Computed values

| formula | space group | functional | volume [Å³/atom] |
|---|---|---|---|
| orthorhombic CsYSiS4 | #19 | r²SCAN | 27.3 |